Computed values

The initial uptake of bis(ethylcyclopentadienyl)ruthenium after the inhibitor methoxytrimethylsilane (100 Pa; a full layer wherever it stays) on clean Ru(0001) vs. methylated amorphous SiO₂ as a proxy for SiOCH, with Si-CH₃ and OH densities of 2.8 and 1.4 nm⁻² (precursor partial pressure 10 Pa) was studied in transition-state theory on rev-vdW-DF2//r2SCAN+rVV10 (no better than guessing on published processes) (remark: this method missed its lab check on sticking probabilities; first steps on ideal surfaces, not a film's selectivity; one patch of a glass that a learned potential made; the slab may have a lower form; this approach missed its lab check on selectivity; uptake on Ru(0001) is rough; uptake on SiOCH may be too high), where its orders of magnitude by which uptake on Ru(0001) is faster than on SiOCH at 250 °C equals 6.3 and its orders of magnitude by which uptake on Ru(0001) is faster than on SiOCH at 350 °C equals 4.6.